DFT results

According to r²SCAN+rVV10, WNa₄O₅(11̄1) surface in P1̄ (remark: about 1.0 eV less on a face of like energy) has a semi-local DFT electron affinity (EA) of 1.11 eV and an ionisation potential from a semi-local functional of 5.04 eV.

At the r²SCAN+rVV10 level, the (100) surface of Ag2GeTe2Se in Cmc21 shows a semi-local DFT electron affinity (EA) of 4.60 eV and an ionisation potential from a semi-local functional of 4.90 eV.